Calculated properties

## RuPt<sub>4</sub> in I4/m
DFT-r2SCAN results
density of states within about 0.2 eV of the Fermi level: 1.286 states/eV per atom